DFT results

Compound & Space group & System & Method & Remark & Result \\
\hline
elemental rhodium & Fm-3m & B atoms randomly occupying interstitial sites, 2.9 per 100 lattice sites, atoms at rest, averaged over directions & r²SCAN + Kubo-Greenwood on PBEsol geometries & not checked against measurements & electrical resistivity in the T → 0 limit 4.6 μΩ·cm; specific residual resistivity of the defects ρ0/c 1.6 μΩ cm per % of sites \\
titanium monoaluminide & P4/mmm & O atoms randomly occupying interstitial sites, 11.8 per 100 lattice sites, atoms at rest, averaged over directions & PBEsol + Kubo-Greenwood & not checked against measurements & electrical resistivity in the T → 0 limit 107 μΩ·cm; specific residual resistivity of the defects ρ0/c 9.1 μΩ cm per % of sites \\
tungsten silicide & I4/mmm & O atoms randomly occupying interstitial sites, 5.8 per 100 lattice sites, atoms at rest, averaged over directions & r²SCAN + Kubo-Greenwood on PBEsol geometries & not checked against measurements; over 15% unsure, as the sampled cells differ; the extrapolation to zero broadening is over 20% unsure; the cells have too few levels near the Fermi level for a sure extrapolation; the host has few or slow carriers, so it may be off severalfold & electrical resistivity in the T → 0 limit 286 μΩ·cm; specific residual resistivity of the defects ρ0/c 49 μΩ cm per % of sites \\
ditungsten nitride & I41/amd & chlorine atoms randomly occupying nitrogen lattice sites, 3.1 per 100 lattice sites, or 9% of the N sites, atoms at rest, averaged over directions & r²SCAN + Kubo-Greenwood on PBEsol geometries & not checked against measurements; a cell changed shape, which a film might not allow & electrical resistivity in the T → 0 limit 92.6 μΩ·cm; specific residual resistivity of the defects ρ0/c 30 μΩ cm per % of sites \\
tungsten monocarbide & P-6m2 & boron atoms randomly occupying carbon lattice sites, 11.8 per 100 lattice sites, or 24% of the C sites, atoms at rest, averaged over directions & PBEsol + Kubo-Greenwood & not checked against measurements; the extrapolation to zero broadening is over 20% unsure & electrical resistivity in the T → 0 limit 29.9 μΩ·cm; specific residual resistivity of the defects ρ0/c 2.5 μΩ cm per % of sites \\
TiSi2 & Cmcm & randomly placed Si atoms on Ti sites, 12.1 per 100 lattice sites, or 36% of the Ti sites, atoms at rest, averaged over directions & PBEsol + Kubo-Greenwood & not checked against measurements; the lattice partly rebuilt itself on relaxing; not fully relaxed & electrical resistivity in the T → 0 limit 143 μΩ·cm; specific residual resistivity of the defects ρ0/c 12 μΩ cm per % of sites \\
ruthenium monoaluminide & Pm-3m & sulfur atoms randomly occupying aluminum lattice sites, 2.8 per 100 lattice sites, or 6% of the Al sites, atoms at rest, averaged over directions & LDA + Kubo-Greenwood on PBEsol geometries & not checked against measurements & electrical resistivity in the T → 0 limit 9.2 μΩ·cm; specific residual resistivity of the defects ρ0/c 3.3 μΩ cm per % of sites \\
vanadium disilicide & P6222 & silicon atoms randomly occupying vanadium lattice sites, 5.8 per 100 lattice sites, or 17% of the V sites, atoms at rest, averaged over directions & PBEsol + Kubo-Greenwood & not checked against measurements; the host has few or slow carriers, so it may be off severalfold & electrical resistivity in the T → 0 limit 178 μΩ·cm; specific residual resistivity of the defects ρ0/c 31 μΩ cm per % of sites \\
cobalt metal & P63/mmc & silicon atoms randomly occupying cobalt lattice sites, 6.2 per 100 lattice sites, begun with parallel moments, atoms at rest, averaged over directions, two spin channels in parallel & r²SCAN + Kubo-Greenwood on PBEsol geometries & not checked against measurements; spin mixing could raise it; this functional tends to overestimate metals' moments & electrical resistivity in the T → 0 limit 30.0 μΩ·cm; specific residual resistivity of the defects ρ0/c 4.8 μΩ cm per % of sites \\
Ta2N & P-3m1 & randomly placed Cl atoms on N sites, 12.1 per 100 lattice sites, or 36% of the N sites, atoms at rest, averaged over directions & LDA + Kubo-Greenwood on PBEsol geometries & not checked against measurements; the lattice partly rebuilt itself on relaxing; a cell changed shape, which a film might not allow; not fully relaxed & electrical resistivity in the T → 0 limit 157 μΩ·cm; specific residual resistivity of the defects ρ0/c 13 μΩ cm per % of sites \\
Ru & P63/mmc & randomly placed interstitial N atoms, 12.0 per 100 lattice sites, atoms at rest, averaged over directions & r²SCAN + Kubo-Greenwood on PBEsol geometries & not checked against measurements & electrical resistivity in the T → 0 limit 53.1 μΩ·cm; specific residual resistivity of the defects ρ0/c 4.4 μΩ cm per % of sites \\
MoSi2 & I4/mmm & randomly placed B atoms on Si sites, 12.2 per 100 lattice sites, or 18% of the Si sites, atoms at rest, averaged over directions & PBEsol + Kubo-Greenwood & not checked against measurements; the host has few or slow carriers, so it may be off severalfold & electrical resistivity in the T → 0 limit 70.9 μΩ·cm; specific residual resistivity of the defects ρ0/c 5.8 μΩ cm per % of sites \\
TaSi2 & P6222 & randomly placed Ta atoms on Si sites, 5.8 per 100 lattice sites, or 9% of the Si sites, atoms at rest, averaged over directions & LDA + Kubo-Greenwood on PBEsol geometries & not checked against measurements & electrical resistivity in the T → 0 limit 173 μΩ·cm; specific residual resistivity of the defects ρ0/c 30 μΩ cm per % of sites \\
zirconium disilicide & Cmcm & silicon atoms randomly occupying zirconium lattice sites, 2.9 per 100 lattice sites, or 9% of the Zr sites, atoms at rest, averaged over directions & PBEsol + Kubo-Greenwood & not checked against measurements; many defects may have changed form on relaxing & electrical resistivity in the T → 0 limit 99.9 μΩ·cm; specific residual resistivity of the defects ρ0/c 34 μΩ cm per % of sites \\
RhSi & P213 & randomly placed Si vacancies, 6.2 per 100 lattice sites, or 12% of the Si sites, atoms at rest, averaged over directions & LDA + Kubo-Greenwood on PBEsol geometries & not checked against measurements; unreliable and perhaps mostly an artifact, as the method gives even the perfect crystal a sizable resistivity; the host has few or slow carriers, so it may be off severalfold & electrical resistivity in the T → 0 limit 142 μΩ·cm; specific residual resistivity of the defects ρ0/c 23 μΩ cm per % of sites \\
W45B30N25 in amorphous form & - & melt-quenched, atoms at rest & r²SCAN + Kubo-Greenwood on PBEsol geometries & this method missed its lab check on glasses; some light atoms bonded to each other; a learned potential made the glass & residual (temperature-independent) part of the resistivity 244 μΩ·cm \\
Al2Ti in amorphous form & - & melt-quenched, atoms at rest & r²SCAN + Kubo-Greenwood on PBEsol geometries & this method missed its lab check on glasses; a learned potential made the glass & residual (temperature-independent) part of the resistivity 185 μΩ·cm \\
elemental tantalum & Im-3m & silicon atoms randomly occupying tantalum lattice sites, 6.0 per 100 lattice sites, atoms at rest, averaged over directions & PBEsol + Kubo-Greenwood & not checked against measurements & electrical resistivity in the T → 0 limit 31.4 μΩ·cm; specific residual resistivity of the defects ρ0/c 5.2 μΩ cm per % of sites \\
wolfram & Im-3m & O atoms randomly occupying interstitial sites, 6.0 per 100 lattice sites, atoms at rest, averaged over directions & LDA + Kubo-Greenwood on PBEsol geometries & not checked against measurements; spin-orbit coupling, which is left out, would probably raise it & electrical resistivity in the T → 0 limit 46.8 μΩ·cm; specific residual resistivity of the defects ρ0/c 7.8 μΩ cm per % of sites \\
Pt2Si & I4/mmm & randomly placed Si atoms on Pt sites, 6.1 per 100 lattice sites, or 9% of the Pt sites, atoms at rest, averaged over directions & LDA + Kubo-Greenwood on PBEsol geometries & not checked against measurements; over 15% unsure, as the sampled cells differ; spin-orbit coupling, which is left out, would probably raise it; even the perfect host changes shape in PBEsol, so it may not keep this structure; many defects may have changed form on relaxing; a cell changed shape, which a film might not allow & electrical resistivity in the T → 0 limit 70.3 μΩ·cm; specific residual resistivity of the defects ρ0/c 12 μΩ cm per % of sites \\
Ir20Si80 in amorphous form & - & melt-quenched, atoms at rest & PBEsol + Kubo-Greenwood & the same calculation in r2SCAN missed its lab check on glasses; the true value may be far higher, owing to localization; such Si-rich glasses come out far too low; not fully relaxed; a learned potential made the glass & residual (temperature-independent) part of the resistivity 322 μΩ·cm \\
nickel monoaluminide & Pm-3m & O atoms randomly occupying interstitial sites, 6.1 per 100 lattice sites, atoms at rest, averaged over directions & LDA + Kubo-Greenwood on PBEsol geometries & not checked against measurements; not fully relaxed & electrical resistivity in the T → 0 limit 66.0 μΩ·cm; specific residual resistivity of the defects ρ0/c 11 μΩ cm per % of sites \\
RhAl & Pm-3m & randomly placed Rh atoms on Al sites, 6.1 per 100 lattice sites, or 12% of the Al sites, atoms at rest, averaged over directions & LDA + Kubo-Greenwood on PBEsol geometries & not checked against measurements & electrical resistivity in the T → 0 limit 172 μΩ·cm; specific residual resistivity of the defects ρ0/c 28 μΩ cm per % of sites \\
Co35Al65 in amorphous form & - & melt-quenched, atoms at rest & r²SCAN + Kubo-Greenwood on PBEsol geometries & this method missed its lab check on glasses; a learned potential made the glass & residual (temperature-independent) part of the resistivity 220 μΩ·cm \\
amorphous Ru20Al80 & - & melt-quenched, atoms at rest & PBEsol + Kubo-Greenwood & the same calculation in r2SCAN missed its lab check on glasses; a learned potential made the glass & residual (temperature-independent) part of the resistivity 212 μΩ·cm \\
Al3Zr in amorphous form & - & melt-quenched, atoms at rest & r²SCAN + Kubo-Greenwood on PBEsol geometries & this method missed its lab check on glasses; a learned potential made the glass & residual (temperature-independent) part of the resistivity 165 μΩ·cm \\
niobium disilicide & P6222 & niobium atoms randomly occupying silicon lattice sites, 5.8 per 100 lattice sites, or 9% of the Si sites, atoms at rest, averaged over directions & PBEsol + Kubo-Greenwood & not checked against measurements & electrical resistivity in the T → 0 limit 181 μΩ·cm; specific residual resistivity of the defects ρ0/c 31 μΩ cm per % of sites \\
Ru2Al3 & I4/mmm & O atoms randomly occupying interstitial sites, 3.0 per 100 lattice sites, atoms at rest, averaged over directions & r²SCAN + Kubo-Greenwood on PBEsol geometries & not checked against measurements; the extrapolation to zero broadening is over 20% unsure & electrical resistivity in the T → 0 limit 45.6 μΩ·cm; specific residual resistivity of the defects ρ0/c 15 μΩ cm per % of sites \\
tantalum(IV) carbide & Fm-3m & boron atoms randomly occupying carbon lattice sites, 2.9 per 100 lattice sites, or 6% of the C sites, atoms at rest, averaged over directions & r²SCAN + Kubo-Greenwood on PBEsol geometries & not checked against measurements; the extrapolation to zero broadening is over 20% unsure & electrical resistivity in the T → 0 limit 1.8 μΩ·cm; specific residual resistivity of the defects ρ0/c 0.62 μΩ cm per % of sites \\
amorphous Cu80C20 & - & melt-quenched, atoms at rest & r²SCAN + Kubo-Greenwood on PBEsol geometries & this method missed its lab check on glasses; some light atoms bonded to each other; not fully relaxed; a learned potential made the glass & residual (temperature-independent) part of the resistivity 140 μΩ·cm \\
molybdenum & Im-3m & phosphorus atoms randomly occupying molybdenum lattice sites, 12.0 per 100 lattice sites, atoms at rest, averaged over directions & PBEsol + Kubo-Greenwood & not checked against measurements & electrical resistivity in the T → 0 limit 83.4 μΩ·cm; specific residual resistivity of the defects ρ0/c 7.0 μΩ cm per % of sites \\
ruthenium monosilicide & Pm-3m & random vacancies on the Si sublattice, 2.8 per 100 lattice sites, or 6% of the Si sites, atoms at rest, averaged over directions & LDA + Kubo-Greenwood on PBEsol geometries & not checked against measurements; the extrapolation to zero broadening is over 20% unsure; may be somewhat high, as the method gives the perfect crystal a resistivity too & electrical resistivity in the T → 0 limit 10.3 μΩ·cm; specific residual resistivity of the defects ρ0/c 3.6 μΩ cm per % of sites \\